Computed values

MnCa₂BaSe₄ (Cmcm, no. 63) / r²SCAN+rVV10 shifted to the HSE06 gap / long-wavelength refractive index: 2.29 / electronic dielectric constant: 5.26 / refractive index at 589 nm: 2.42 / birefringence in the long-wavelength limit: 0.025 / birefringence at 589 nm: 0.025 / absorption threshold for vertical transitions at α = 1 μm⁻¹: 3.21 eV
C₉H₁₁FN₆O₂ (P-1, no. 2) / r²SCAN+rVV10 shifted to the HSE06 gap / long-wavelength refractive index: 1.75 / electronic dielectric constant: 3.06 / refractive index at 589 nm: 1.79 / birefringence in the long-wavelength limit: 0.489 / birefringence at 589 nm: 0.551 / Abbe number: 22
FrBeCl3 (C2/m) / r²SCAN+rVV10 shifted to the HSE06 gap / long-wavelength refractive index: 1.67 / electronic dielectric constant: 2.79 / refractive index at 589 nm: 1.69 / birefringence in the long-wavelength limit: 0.018 / birefringence at 589 nm: 0.019 / Abbe number: 55
InMnNaF₆ (P4₂nm, no. 102) / r²SCAN+U shifted to the HSE06 gap / long-wavelength refractive index: 1.45 / electronic dielectric constant: 2.11 / refractive index at 589 nm: 1.46 / birefringence in the long-wavelength limit: 0.020 / birefringence at 589 nm: 0.020 / Abbe number: 64